DFT results

r2SCAN+rVV10 predicts that interstitial As in wurtzite CdS [P63mc] (remark: this charge state isn't settled) has a distance from the As atom to its nearest neighbour, S (charge +3) of 2.34 Å, a distance from the As atom to its nearest neighbour, S (charge +1) of 2.30 Å, a distance from the As atom to its nearest neighbour, S (charge 0) of 2.26 Å and a distance from the As atom to its nearest neighbour, S (charge -1) of 2.29 Å.